Crystal, Symmetry, Functional, Remark, Hole mass (harmonic mean over directions) [m_e]
Ag₃PS₂Te₂, "C2, monoclinic", PBEsol, doubtful, 0.440
Al₅P₄Sb, "Imm2, orthorhombic", LDA, -, 0.337